Simulation summary

## Cu2ZnSiO4 (space group C2/m)
r²SCAN+rVV10 results
conduction-band effective mass: 0.54 m_0

## PbAt2 (space group R-3m), sheet, 1 layer
HSE results
conduction-band effective mass: 0.20 m_0

## InGaAl3Sb5 (space group R3m)
r²SCAN+SOC results
remark: doubtful: the gap is so narrow that the bands may be inverted
conduction-band effective mass: 0.06 m_0

## TiRhCuSn (space group F-43m)
HISS+SOC results
remark: doubtful: the gap is so narrow that the bands may be inverted
conduction-band effective mass: 1.09 m_0